First-principles data

monoclinic Lu4Te3S3 (space group Pm) was studied in r2SCAN+D3(BJ) (remark: doubtful: it includes the strain energy of another functional's geometry), where its energy of mixing from Lu2Te3 and Lu2S3 in the P21/m structure equals 33.76 meV/atom.